Computed values

- NiSn, thin film exposing the (112̄0) face, ≈14 Å thick, Sn → Sb substitution at the outermost Sn sites: DFT (PBEsol) average nearest-neighbor distance ⟨dNN⟩ 2.528 Å, thickness excluding van der Waals radii 11.81 Å, substituent–host NN distance in the slab 2.512 Å